Calculated properties

Formula; Space group; Case; Functional; Remark; Result
Ga1 Ni6 Si1; P4/mmm; Pt-for-Ni substitution (next to 4 Ga and 8 Ni), site fraction 1/24; PBEsol; doubtful; "DOS within ~0.4 eV of E_F 0.718 states/eV per atom; spin polarization near the Fermi level -16.05 %; total spin magnetic moment of the cell 2.629 μ_B"
Ca1 O9 Sr2 Ta3; P4/mmm; -; LDA; -; DOS within ~0.4 eV of E_F 0.225 states/eV per atom
Ga3 N2 P1; P3m1; neutral vacant N site (site 1 of 4), calculated in a cell of 36 atoms; PBEsol; -; DOS within ~0.4 eV of E_F 0.143 states/eV per atom
Cu2Al3; P-3m1; neutral C interstitial, 30-atom cell; AM05; -; DOS within ~0.4 eV of E_F 0.288 states/eV per atom
NbWSe2Te2; P3m1; neutral Te vacancy (next to 3 Nb), 24-atom cell; PBEsol; doubtful; DOS within ~0.4 eV of E_F 0.267 states/eV per atom
C2 Hf3 N2 Ti1; P4mm; -; PBE+rVV10L; -; DOS within ~0.4 eV of E_F 0.238 states/eV per atom
B2 C2 Y1; P4/mbm; -; TPSS; -; DOS within ~0.4 eV of E_F 0.173 states/eV per atom
Al11 Nb2 W2 Zn1; Cm; long dopant–dopant distance; r²SCAN+SOC; -; DOS within ~0.4 eV of E_F 0.228 states/eV per atom
TiPtSi2; Pmn21; -; PBEsol; -; DOS within ~0.4 eV of E_F 0.422 states/eV per atom
Al4 Co1 Ni1 Pt2; Amm2; +1.5% biaxial strain in the (001) plane, indexed on the ordered cell; PBEsol; doubtful: a missing or small moment may come from starting with too little spin, or none; DOS within ~0.4 eV of E_F 0.494 states/eV per atom
TaSn3Se8; C2/m; -; r²SCAN+D3(BJ); doubtful; DOS within ~0.4 eV of E_F 0.240 states/eV per atom
C5 Hf2 Nb1 Ta2; C2/m; B-for-C substitution (next to 1 Hf, 2 Nb and 3 Ta), site fraction 1/15; rev-vdW-DF2; -; DOS within ~0.4 eV of E_F 0.286 states/eV per atom
Si4 Ta1 Ti1; C2; -; PBEsol; -; DOS within ~0.4 eV of E_F 0.404 states/eV per atom
N2 Ti1 Zr1; R-3m; Hf-for-Zr substitution, site fraction 1/7; PBEsol; -; DOS within ~0.4 eV of E_F 0.392 states/eV per atom
Al1 Rh1 Th1; P-62m; -; r²SCAN+rVV10; -; DOS within ~0.4 eV of E_F 0.613 states/eV per atom
antifluorite Ir2P; -; As-for-P substitution, site fraction 1/8; rSCAN; -; DOS within ~0.4 eV of E_F 0.308 states/eV per atom